Calculated properties

Within r2SCAN+rVV10, AlGeTe (space group R-3m) is found to have a mass density of 4.47 g/cm3, an energy above the convex hull of competing phases of -36 meV atom⁻¹ and a cohesive energy (E_coh) of 3.77 eV per atom. Within Boltzmann equation in PET-MAD, on a structure that the potential relaxed and DFT didn't, B12C2Mg (space group Imma) (temperature: 300) is found to have a coherence fraction κC/κL at 300 K (MLIP, BTE) of 2.01 %, a relative weight of the four-phonon channel in the scattering of phonons that carry heat, from MLIP-based Boltzmann transport at 300 K of 7.2 %, a Λ at κ_cum/κL = 0.5 (MLP-based phonon BTE, 300 K) of 103.9 nm, a phonon thermal conductivity along a at 300 K from the BTE with MLIP force constants of 36.82 W/m-K, a κL along b at 300 K (BTE, MLIP) of 23.36 W/m-K and a c-axis phonon thermal conductivity κph at T = 300 K (Boltzmann transport equation, MLFF) of 31.60 W/m-K. Hg2S4Sn (space group I-42m) was studied in r2SCAN+rVV10, where its bulk elastic modulus equals 32 GPa. BaCa2P2 (space group P-3m1) was studied in r2SCAN+rVV10, where its modulus of rigidity (G) equals 25 GPa and its E equals 63 GPa.